Calculated properties

r2SCAN+rVV10 run on AsH3 on fluorinated rutile SnO2(110) (4.7 terminal F and 4.7 bridging F per nm²), coverage 0.78 per nm², intact finished: minimum non-bonding separation of adsorbate As from surface F = 3.07 Å, largest-magnitude change in As-H bond length on adsorption (signed) = -0.014 Å